DFT results

Cl adlayer on the mixed Si/Ti-terminated Ti5Si3(0001) surface (slab cell with a surface area of 1.44 nm²) was studied in optB88-vdW//rev-vdW-DF2 (remark: not checked against measurements; the surface itself rearranges; its magnetic state may differ from rev-vdW-DF2's; the program warned about an electronic state), where its mean formation energy per adsorbate (9.7 per nm², against Cl2(g)) equals -2.16 eV.
Within r2SCAN-D4//ωB97X-D3(BJ), the gas-phase dissociative electron attachment e⁻ + Rh(hfac)(C2H4) → Rh(C2H4) + hfac⁻ (hfac: hexafluoroacetylacetonato) (remark: not checked against measurements) is found to have a thermochemical threshold energy at 0 K of -0.05 eV.